First-principles data

Crystal; Space group; Theory; Result; experiment
Nb; Im-3m; RPBE; elastic constant C44 16.74 GPa; C44 = 29 GPa (bcc, single crystal, 300 K, adiabatic)
MgHg2S3; P3m1; SevenNet-l3i5 (machine-learned potential); "elastic constant C44 13.13 GPa; Poisson's ratio (Hill average) 0.360; longitudinal speed of sound in a polycrystal 3.485 km/s; transverse speed of sound in a polycrystal 1.629 km/s; elastic Debye temperature 184.9 K"; -